* amorphous HfO2 with 6.7 OH per nm², Si2H6 adsorbed, 1.19 nm² cell: r2SCAN+rVV10 (remark: not checked against measurements; one patch of a glass that a learned potential made) molecular adsorption energy (negative if bound) -0.60 eV
* bare W(110), reaction C5H14NSi* + H2 → SiMe3(NMe2) + H* at a full inhibitor layer of (dimethylamino)trimethylsilane (bound by SiMe3(NMe2) → SiC5H14N* + ½ H2; 2.0 per nm²), 1.48 nm² cell: rev-vdW-DF2//r2SCAN+rVV10 (remark: r2SCAN+rVV10 missed its lab check on layers' densities and losses) adsorbed-product state energy with respect to the isolated reactants -0.44 eV, ΔE, separated reactants → separated products 0.46 eV, byproduct desorption energy, E_des 0.91 eV
* bare Ru(0001), reaction [C4H10O3Si]* + Ru(tmm)(CO)3 → [C4H10O3Si]Ru(tmm)(CO)2* + CO (Ru(tmm)(CO)3 = tricarbonyl(trimethylenemethane)ruthenium) at a full inhibitor layer of butyltrihydroxysilane (bound by Si(nBu)(OH)3 → SiC4H11O3* + ½ H2; 5.1 per nm²), less one molecule per cell,, 1.57 nm² cell, gas at 10 Pa: transition-state theory on optB88-vdW//r2SCAN+rVV10 (remark: not checked against measurements; the reference layer relaxed to a lower form; with estimated vibrations) common logarithm of the net per-site reaction rate in s⁻¹ at 150 °C, competition from other reactions ignored -22.2, common logarithm of the net per-site reaction rate in s⁻¹ at 250 °C, competition from other reactions ignored -18.1, common logarithm of the net per-site reaction rate in s⁻¹ at 350 °C, competition from other reactions ignored -15.4
* amorphous SiO2 with 4.1 OH per nm², bis(1-dimethylamino-2-propoxo)copper adsorbed, 1.45 nm² cell: ωB97M-V//r2SCAN+rVV10 (remark: not checked against measurements; one patch of a glass that a learned potential made; the slab has a lower form) molecular adsorption energy (negative if bound) -2.01 eV
* clean (100) surface of TiN, SiH3(NSi2H6) adsorbed on a full inhibitor layer of aniline (bound by aniline → C6H6N* + ½ H2; 4.5 per nm²), 1.78 nm² cell: optB88-vdW//r2SCAN+rVV10 (remark: not checked against measurements; its electronic state is in doubt) molecular adsorption energy (negative if bound) -0.47 eV
* clean (111) surface of copper, reaction CoCp(CO)2 → Co(C5H5)(CO)* + CO* (CoCp(CO)2 = dicarbonyl(cyclopentadienyl)cobalt), 0.88 nm² cell: r2SCAN+rVV10 (remark: not checked against measurements; a structure isn't fully relaxed) adsorbed-product state energy with respect to the isolated reactants -1.54 eV